compound	case	functional	ground-state Bader charge of Ir [e]	final-state Bader charge of Ir, including the core-hole charge [e]
Ir(111), with a quarter layer of O in fcc hollows (2×2)	surface Ir atom (bonded to 9 Ir, and to O of the adsorbate; 1.2 Å below the adsorbate-free surface's top heavy atom) beside intact adsorbed OH, coverage 0.98 per nm²	r²SCAN on r²SCAN+rVV10 geometries	0.29	0.10